First-principles data

Q: What does HISS give for V_O with 2 added H near the a-ZrO2/a-Al2O3 interface (a-Al2O3 side of interface 1, d = 0.1 Å) (remark: one site in one model; a nearby site is lower; a lower state of another sort isn't counted; the same calculation in HSE06 missed its lab check)?
A: The (+2/0) charge transition level above the VBM of amorphous ZrO2 is 4.12 eV.